First-principles data

With r2SCAN, we obtain for La3Ni8Au [R3m] a mean net atomic charge of La from Bader analysis of 1.24 e, a mean net atomic charge of Ni from Bader analysis of -0.38 e and a mean net atomic charge of Au from Bader analysis of -0.69 e. With r²SCAN+rVV10, we obtain for SrAs2 [P2_1/c] a mean net atomic charge of Sr from Bader analysis of 1.45 e and a mean net atomic charge of As from Bader analysis of -0.73 e. Calculations on MnCoZn [I4mm] with r2SCAN yield a Mn-site Vzz of 1.15 ×10²¹ V/m², a (Vxx − Vyy)/Vzz at the Mn site of 0.00, an absolute value of the nuclear quadrupole coupling constant of manganese of 9.22 MHz, a max. NQR freq. (Mn) of 2.76 MHz, a Co-site Vzz of 1.25 ×10²¹ V/m² and a (Vxx − Vyy)/Vzz at the Co site of 0.00. Calculations on LaRh2Al2 [P4/nmm] with r2SCAN yield a 5d orbital population per La atom (occupied states) of 2.0, an occupied La 5d band centre relative to EF of -2.71 eV, a 4f orbital population per La atom (occupied states) of 0.2, an occupied La 4f band centre relative to EF of -1.98 eV, a 4d orbital population per Rh atom (occupied states) of 8.5 and an occupied Rh 4d band centre relative to EF of -2.65 eV. With r²SCAN+rVV10, we obtain for NpSe2Br2 [C2/m] an abs(m_spin) on Np (SOC) of 3.00 μ_B. With r²SCAN+U, we obtain for CsPb2PuO6 [R3] a nearest-neighbour Pu–O distance of 2.01 Å, a nearest-neighbour Pb–O distance of 2.26 Å and a nearest-neighbour Cs–O distance of 2.97 Å. Calculations on RhICl2 [C2/m] with r²SCAN+rVV10 yield an in-plane electron effective mass of 2.2 m_e, an electron effective mass mn* (density of states) of 4.2 m_e, a conduction-band effective DOS at 300 K of 2.1e+20 per cm³, an energy separation to the next conduction band of 0.00 eV, a mh of 1.5 m_e and an intralayer hole effective mass of 1.4 m_e. Calculations on SrSF [Cmce] with r2SCAN yield an absolute value of the nuclear quadrupole coupling constant of sulfur of 44.7 MHz, a max. NQR freq. (S) of 22.4 MHz, a F-site Vzz of -0.67 ×10²¹ V/m² and a (Vxx − Vyy)/Vzz at the F site of 0.46. With r²SCAN+U, we obtain for Sr2MnPdO6 [R-3] a 3d orbital population per Mn atom (occupied states) of 4.8, a band center ε_3d − E_VBM of occupied Mn states of -4.09 eV, a 4d orbital population per Pd atom (occupied states) of 7.8, a band center ε_4d − E_VBM of occupied Pd states of -3.97 eV, a 2p orbital population per O atom (occupied states) of 5.0 and a band center ε_2p − E_VBM of occupied O states of -2.41 eV. Calculations on (NH3)2·H2O [P2_1/c] with r²SCAN+rVV10 yield an electron band mass of 0.51 m_e. With r2SCAN, we obtain for BaCa5Ag6 [Cmmm] an optical dielectric constant (real part, 633 nm) of -2.2 and an absorptive part ε2 of the complex permittivity for 633 nm light of 9.4. With r²SCAN shifted to the HSE06 gap, we obtain for AsIO5 [Cc] a refractive index in the long-wavelength limit of 2.01, an ion-clamped dielectric constant of 4.05, a refractive index at 589 nm of 2.08, a zero-frequency electronic birefringence Δn(0) of 0.144, a birefringence at a wavelength of 589 nm of 0.175 and an Abbe number of 19. With r2SCAN, we obtain for AgCuAl2O4 [P-6m2] an Ag-site Vzz of -16.9 ×10²¹ V/m², a (Vxx − Vyy)/Vzz at the Ag site of 0.00, a Cu-site Vzz of -7.60 ×10²¹ V/m², a (Vxx − Vyy)/Vzz at the Cu site of 0.00, an absolute value of the nuclear quadrupole coupling constant of copper of 40.4 MHz and a max. NQR freq. (Cu) of 20.2 MHz. With r2SCAN, we obtain for HfTi2Mo [Immm] an absorption cross section per unit volume of a small sphere in water from 400 to 700 nm of 12 μm²/μm³ and an absorption cross section per unit volume of a small sphere in water from 700 to 1350 nm of 5.0 μm²/μm³. With r2SCAN, we obtain for Cu(HSO4)2 [P21/c] an electron effective mass mn* (density of states) of 16 m_e, a conduction-band effective DOS at 300 K of 1.6e+21 per cm³, a CB1–CB2 separation within the CBM spin channel of 0.00 eV, an energy separation to the opposite-spin conduction band minimum of 4.12 eV, a mh of 3.4 m_e and a hole density-of-states effective mass of 2.4 m_e. Calculations on Ba2PdO2F2 [I4/mmm] with HSE06 yield an effective DOS Nv (T = 300 K) of 5.2e+20 per cm³.